Simulation summary

| crystal | space group | method | second-order elastic constant C13 [GPa] | second-order elastic constant C33 [GPa] | second-order elastic constant C44 [GPa] | Hill-averaged Poisson ratio |
|---|---|---|---|---|---|---|
| MoWSe2Te2 | P-6m2 | r2SCAN+rVV10 | 10.89 | 45.27 | 16.57 | 0.204 |